## Σ17 (530)[001] symmetric tilt grain boundary in diamond-structure carbon
DFT (PBEsol) results
remark: not checked against measurements
specific grain boundary energy: 3.715 J m-2

## Co monomer on a monolayer of Ni strained pseudomorphically to Cu(100)
RPBE results
remark: not checked against measurements; the added element's arrangement is assumed
lowest hopping diffusion barrier: 0.947 eV
surface exchange barrier: 0.388 eV

## RhAl [Pm-3m]
PBEsol on rescaled r2SCAN geometries results
remark: not checked against measurements
area-normalized bulk ballistic conductance G_bal/A along [111] at 300 K: 0.430 ×10¹⁵ S/m²

## clean CoSi2(111) surface with Si–Co–Si trilayer termination, surface Si atom (bonded to 3 Co, and to N of the adsorbate; 0.1 Å above the adsorbate-free surface's top heavy atom; one of 2 alike) beside intact adsorbed HfCp(NMe2)3, θ = 0.91 nm⁻²
r2SCAN on r2SCAN+rVV10 geometries results
ground-state Bader charge of Si: 0.92 e
final-state partial charge on Si from Bader analysis, including the charge of the core hole: 0.06 e

## hydrolytic scission of the Si–N linkage of Si(NH2)2F-NHSiH3, a molecular model of silicon nitride, facilitated by F⁻ in aqueous medium, 1 M etchant, 3 more waters treated explicitly, associative channel, distinct from the lowest-lying path found
r2SCAN-D4/SMD//B3LYP-D4 results
remark: this method missed its lab check; ωB97M-V's Si-N barriers are far below those from measured etch rates
activation free energy at 25 °C (largest rise from the reactants or any earlier minimum): 63.6 kJ mol⁻¹

## the gas-phase dissociative electron attachment e⁻ + LaCl2(SMe) → LaCl2 + SMe⁻
B2GP-PLYP-D3(BJ)//ωB97X-D3(BJ) results
remark: not checked against measurements
thermochemical reaction threshold ΔE(0 K): 2.00 eV

## O vacancy in TaC(001)/m-HfO2(001)/TaC(001), 4.6 angstrom from the electrode's outer atomic plane at interface no. 1, inside monoclinic HfO2, bonding partners 3 Hf, 7.5×10¹³ per square centimetre
LAK results
remark: one site in one model; not checked against measurements
E_f at the electrode's E_F (O2 molecule reference): 6.51 eV
gettering energy of this site's O into interior interstitial sites of the electrode (negative = favorable): 8.19 eV
O scavenging energy with this site's O substituting at an already empty C site in the electrode (negative = energy gain): 3.85 eV
E(O moved to nearer interface) − E(O at this site): 2.31 eV

## Pt2Ga [Pmma, no. 51], r2SCAN-relaxed structure, b < c < a
r2SCAN with spin–orbit coupling + Boltzmann transport with a constant mean free path results
remark: not checked against measurements
orbital contribution to the transverse MR ratio (3-axis avg., B·λ = 100 T·nm): 3.6 %
orbital contribution to the transverse MR ratio (3-axis avg., B·λ = 1000 T·nm): 100 %
orbital Δρ/ρ (B ∥ I, three-axis average, Bℓ = 100 T nm): 0.60 %
orbital Δρ/ρ (B ∥ I, three-axis average, Bℓ = 1000 T nm): 7.4 %

## gaseous CrOBr3, name: tribromooxochromium
r2SCAN-D4//ωB97X-D3(BJ) results
remark: not checked against measurements; the double hybrid and the other functionals disagree
vertical ionization potential: 9.25 eV
E(neutral) − E(anion) at the anion's equilibrium geometry: 4.07 eV

## the reaction RuO(PhEt)* → RuO* + PhEt* on Ru(10-11), PhEt: ethylbenzene
rev-vdW-DF2 results
remark: this method puts whole depositions too far uphill
Δ_rE for separately adsorbed species: -0.31 eV

## gas-phase electron-impact dissociative ionization Ni(NH2)2 + e⁻ → NH2⁺ + Ni(NH2) + 2e⁻
CCSD(T)//ωB97X-D3(BJ) results
remark: not checked against measurements; spin-contaminated
thermochemical reaction threshold ΔE(0 K): 14.50 eV

## the gas-phase dissociative electron attachment e⁻ + MoCl4(OiPr) → MoCl3(OiPr)⁻ + Cl
B2GP-PLYP-D3(BJ)//ωB97X-D3(BJ) results
remark: not checked against measurements
thermochemical reaction threshold ΔE(0 K): 0.38 eV

## V_O with added H near the a-Al2O3/a-In3GaZn2O8 interface, 2.6 angstroms inside the In3GaZn2O8 (amorphous) from interface 1
TASK results
remark: one site in one model; the glass itself may hold the carrier; the passivant doesn't stay bonded at the defect; includes a wider rearrangement of the stack; its depth differs with its charge; the same calculation in HSE06 missed its lab check
+3/+1 CTL referenced to the VBM of amorphous In3GaZn2O8: 1.42 eV

## α-quartz SiO2(0001) with 9.7 geminal silanols per nm², etch step (*O)2SiF2 + H2O(g) + H2O(g) → (*O)SiF2(OH) + *OH + H2O(g) (H2O breaking the Si-O back bond, with a second H2O as the proton's relay), 1.44 nm² cell
HSE06-D3(BJ)//r2SCAN+rVV10 with a ωB97M-V cluster correction results
remark: not checked against measurements
coadsorption energy E_coads of both reactant molecules (negative = bound): -1.16 eV
net energy change from isolated reactants to isolated products: 0.07 eV
energy of reaction from infinitely separated reactants to surface-bound products prior to desorption: -0.52 eV

## chlorinated monoclinic HfO2(-111), with 2.3 terminal Cl and 6.9 bridging Cl per nm², etch step *HfCl2 + *O + HF(g) + HF(g) → *HfCl2-F + *O-H + HF(g) (HF splitting its H-F bond over HfCl2 and O, with a second HF as the proton's relay), at a site where one Hf atom starts bonded to O at 1.98, O at 2.03, O at 2.06, O at 2.17, O at 2.31, Cl at 2.42, Cl at 2.73 Å, 1.31 nm² cell
RPBE//r2SCAN+rVV10 results
remark: not checked against measurements; a higher saddle may lie on the way; includes the strain of a crowded layer
ΔE‡ relative to the adsorbed state: 2.17 eV
transition state energy with respect to the separated reactants: 1.93 eV
E_a,rev (from the adsorbed products): 0.73 eV

## Mo(110), with half a layer of O in threefold hollows (2×1), surface Mo atom (bonded to O and 10 Mo, and to N of the adsorbate; 1.1 Å below the adsorbate-free surface's top heavy atom; Mo-O 2.03 Å, Mo-Mo 2.64 to 3.18 Å, Mo-adsorbate N 2.00 Å) beside intact adsorbed NO, coverage 0.89 per nm²
r2SCAN on r2SCAN+rVV10 geometries results
remark: a bond of the surface opens
ground-state Bader charge of Mo: 0.67 e
final-state partial charge on Mo from Bader analysis, including the charge of the core hole: 0.19 e

## intralayer interstitial Te in free-standing monolayer WTe2 (2H phase)
dielectric-dependent range-separated hybrid r2SCAN results
remark: the same atoms are lower as another defect; such values missed their lab check
(1+/0) CTL above the VBM: 0.67 eV
(1+/0) CTL below the CBM: 1.23 eV
ε(+1/0) − E_vac: -4.53 eV
(0/1-) CTL above the VBM: 1.59 eV
(0/1-) CTL below the CBM: 0.31 eV
ε(0/-1) − E_vac: -3.61 eV

## one F atom replacing one O atom in a-InGaZnO4, on the site of the oxygen atom that had bonds of 1.81, 2.00 and 2.10 Å to Ga, Zn and In, E_F at the bottom of the conduction band, with respect to ½F2 and ½O2
r2SCAN meta-GGA results
remark: a learned potential made the glass; not checked against measurements; one site in one model
formation energy of the defect in the +1 charge state: -1.03 eV

## amorphous HfO2 on amorphous In3GaZn2O8, O atom (bonded to 1 H at 0.98 Å, 1 Ga at 1.93 Å and 1 In at 2.24 Å; bonded to the added H; 6.1 Å into the amorphous In3GaZn2O8 from the interface) at Sn on In's site with added H (charge +2; 4.4 Å into the amorphous In3GaZn2O8 from the interface) in a stack
PBEsol ΔSCF on HSE06 geometries results
remark: atoms' shifts narrowly missed their lab check; one small model of the interface
ΔE_B(O 1s) referenced to the average line position inside the a-In3GaZn2O8 layer without the defect: 2.15 eV
initial-state O 1s CLS vs. the mean line of the defect-free a-In3GaZn2O8 interior: 1.56 eV
ΔBE(O 1s), final-state component, w.r.t. avg. BE inside defect-free a-In3GaZn2O8: 0.59 eV

## gas-phase reaction Ti(NHMe)(OMe)3 → Ti(OMe)3 + NHMe
CCSD(T)//PBE0-D3(BJ) results
remark: not checked against measurements
ΔH_diss(298 K) of the bond: 317.8 kJ mol⁻¹

## CuAl [C2/m, no. 12], Al excess of 0.2 at.%, monoclinic cell setting with β = 125°
r2SCAN + transition-state theory with r2SCAN vibrations results
remark: this method missed its lab check on diffusion in compounds; leaves out a mechanism that could be faster; a lower path may exist
-d ln D/d(1/k_BT) at 300 °C, D being the net-transport (not tracer) diffusivity of Cu along b: 1.63 eV
log10 of the mass-transport (non-tracer) diffusion coefficient of Cu along the b axis in cm²/s at 100 °C: -24.7
log10 of the mass-transport (non-tracer) diffusion coefficient of Cu along the b axis in cm²/s at 300 °C: -17.0
log10 of the mass-transport (non-tracer) diffusion coefficient of Cu along the b axis in cm²/s at 400 °C: -14.9
pre-exponential D_0 for net mass transport of Cu along [010], non-tracer: 0.002 cm²/s
b-axis diffusion activation volume of Cu for net transport, not tracer diffusion: 0.61 atomic volumes

## isolated neutral I–Lu atom pair, lowest-lying state found, central collision (b = 0), energy in the centre-of-mass frame
scalar-relativistic Hartree-Fock results
remark: not checked against measurements
closest-approach distance at 1 eV: 2.151 Å
closest-approach distance at 3 eV: 2.064 Å
closest-approach distance at 10 eV: 1.872 Å
closest-approach distance at 30 eV: 1.613 Å
closest-approach distance at 100 eV: 1.277 Å
closest-approach distance at 300 eV: 0.999 Å

## LuPd2Ge [Pnma, no. 62], structure relaxed with r2SCAN, axes chosen so that a > b > c
HSE06 + Boltzmann transport with a constant relaxation time results
remark: the same calculation in r2SCAN missed its lab check on Hall coefficients for a constant mean free path
low-field ordinary Hall constant at 295 K for a field applied along the a direction (positive if hole-like): -12.7 ×10⁻¹⁰ m³/C
295 K ordinary Hall coeff. (low field, B along b, − for electrons, + for holes): -6.66 ×10⁻¹⁰ m³/C
low-field ordinary Hall coefficient R_H at 295 K for B ∥ c: -9.75 ×10⁻¹⁰ m³/C
orientationally averaged weak-field ordinary Hall coefficient at 295 K: -9.71 ×10⁻¹⁰ m³/C

## a-Ga2O3, Ga atom (bonded to 4 O; 3.82 Å from the defect) at an O vacancy holding two H (charge 0; as two H on metals; the missing O was bonded to 3 Ga; nearest metals Ga at 1.8 Å, Ga at 1.8 Å, Ga at 2.5 Å, Ga at 3.1 Å and Ga at 3.5 Å)
LAK on r2SCAN geometries results
remark: such values missed their lab check; a learned potential made the glass
C_Q (e²qQ/h) of ⁷¹Ga: -17.1 MHz

## charge-compensated Sc-doped tetragonal HfO2 (P42/nmc) with Sc on 12.5% of cation sites and vacancies on 3.12% of O sites, +2% biaxial strain relative to the polar phase's (111) plane, lowest-energy orientation for this phase, one Hf28Sc4O62 SQS cell
r2SCAN+rVV10 results
remark: this method missed its lab check; the tetragonal cell is distorted, and is tetragonal only on average
orientationally averaged static dielectric constant, clamped cell: 25.6
clamped static out-of-plane κ for a fourfold axis about 55° to the film normal: 22.3
ε_min^S (static, smallest principal value): 19.3
intermediate principal static κ at fixed strain: 27.3
ε_max^S (static, largest principal value): 30.3

## isolated neutral O–Cd atom pair, lowest electronic state found, classical scattering, repulsive part of the potential, vs. center-of-mass energy
scalar-relativistic MP2 results
remark: not checked against measurements
MTCS at 100 eV: 2.86 Å²
MTCS at 300 eV: 1.69 Å²
MTCS at 1000 eV: 0.857 Å²
MTCS at 3000 eV: 0.392 Å²

## w-Zn0.750Mg0.250O with a 180° domain wall on (10-10), zigzag inversion domain wall IDB*, one random distribution of the alloying elements, 216 sites in the model
r2SCAN+rVV10 results
remark: not checked against measurements
γ_DW: 174 mJ/m²
mean barrier for sideways motion of the flat domain wall by one step: 220 mJ/m²

## a-InGaZnO (In:Ga:Zn = 5:1:3), In atom (bonded to 5 O; to 6 O without the defect; 2.68 Å from the defect) at an O vacancy (charge 0; the missing O was bonded to 2 In and 2 Zn; nearest metals Zn at 1.7 Å, Zn at 1.8 Å, In at 2.4 Å, In at 2.7 Å and Zn at 2.7 Å)
LAK on r2SCAN geometries results
remark: such values missed their lab check, which had only other elements; a learned potential made the glass; the sign means little, as η is near 1
¹¹⁵In nuclear quadrupole coupling constant (C_Q): -214 MHz

## 4H-SiC [P63mc], K on C's site, on the 2b site with 4 Si neighbours at a mean 1.88 Å
HSE06 hybrid DFT results
remark: a lower state may be missing
PL FWHM (300 K, electron capture, initial charge +2): 0.33 eV

## HfRuSb [F-43m], r2SCAN structure
LAK + Boltzmann transport with a constant relaxation time results
remark: the same calculation in r2SCAN missed its lab check on Hall coefficients for a constant mean free path
ordinary low-field Hall coefficient R_H at 295 K (negative for electrons): 2.40 ×10⁻¹⁰ m³/C

## process e⁻ + CoF(CO) → CoF⁻ + CO (DEA, gas phase)
CCSD(T)//ωB97X-D3(BJ) results
remark: not checked against measurements
thermochemical reaction threshold ΔE(0 K): 0.47 eV

## the reactant complex of the gas-phase ligand exchange Rh(C2H4)2Cp + AlCl3 → Rh(C2H4)2Cl + AlCpCl2, singlet
r2SCAN-D4//ωB97X-D3(BJ) results
remark: not checked against measurements
298 K enthalpy referenced to the isolated reactants: -102.2 kJ mol⁻¹